Computed values

- tetragonal Ba2CaAu in P4mm: r2SCAN mean density of states in a window of roughly ±0.4 eV centred on E_F 0.980 states/eV per atom
- orthorhombic MgPtSi in Pnma, Al-for-Si substitution (Al_Si), on 1 of 16 sublattice sites: r2SCAN mean density of states in a window of roughly ±0.4 eV centred on E_F 0.273 states/eV per atom
- monoclinic Ti3Ta2C4 in C2/m: r2SCAN mean density of states in a window of roughly ±0.4 eV centred on E_F 0.317 states/eV per atom
- AuSbTe in C2/m: PBEsol mean density of states in a window of roughly ±0.4 eV centred on E_F 0.353 states/eV per atom
- monoclinic Hf7TiC6N2 in Cm: r²SCAN+rVV10 mean density of states in a window of roughly ±0.4 eV centred on E_F 0.141 states/eV per atom
- hexagonal SnTe2 (tin ditelluride) in P6_3mc, Sb-for-Te substitution (Sb_Te) (site 1 of 2), on 1 of 16 sublattice sites: rVV10 mean density of states in a window of roughly ±0.4 eV centred on E_F 0.616 states/eV per atom
- orthorhombic Hf5CdSi4 in Imma, long dopant–dopant distance: LAK mean density of states in a window of roughly ±0.4 eV centred on E_F 0.484 states/eV per atom
- tetragonal La2Ni4GeP3 in P-4m2, Sb-for-Ge substitution (Sb_Ge), on 1 of 4 sublattice sites: optB88-vdW mean density of states in a window of roughly ±0.4 eV centred on E_F 0.553 states/eV per atom
- SrLa3Ti4O12 in Pmm2: r²SCAN+SOC mean density of states in a window of roughly ±0.4 eV centred on E_F 0.383 states/eV per atom
- In6GaSb7 in C2/m, Zn substituting for In (site 1 of 3), 1 in 18: HISS mean density of states in a window of roughly ±0.4 eV centred on E_F 0.482 states/eV per atom
- D019 WIr3, Pt-for-W substitution (Pt_W), on 1 of 6 sublattice sites: HSE06 mean density of states in a window of roughly ±0.4 eV centred on E_F 0.528 states/eV per atom
- orthorhombic Ca2CuO3 (dicalcium cuprate) in Immm, Te-for-Cu substitution (Te_Cu), on 1 of 5 sublattice sites: r²SCAN+SOC mean density of states in a window of roughly ±0.4 eV centred on E_F 0.134 states/eV per atom
- K2BF6 in Cm: vdW-DF mean density of states in a window of roughly ±0.4 eV centred on E_F 0.300 states/eV per atom
- Ti5Mo5Ge3Si3 in Cm, neutral Si vacancy (next to 1 Ge, 5 Mo and 3 Ti), 32-atom cell: LDA mean density of states in a window of roughly ±0.4 eV centred on E_F 0.597 states/eV per atom
- tetragonal MnGe2 in I4/mcm, Bi-for-Ge substitution (Bi_Ge), on 1 of 16 sublattice sites: vdW-DF2 mean density of states in a window of roughly ±0.4 eV centred on E_F 0.691 states/eV per atom, spin polarization P close to the Fermi level 12.13 %, total magnetization of the cell 9.988 Bohr magnetons, highest spin magnetic moment among all atomic sites 1.411 Bohr magnetons
- NbRhNi in Amm2, Ti substituting for Nb (next to 2 Nb, 4 Ni and 6 Rh), 12.5% Ti: PBEsol mean density of states in a window of roughly ±0.4 eV centred on E_F 0.709 states/eV per atom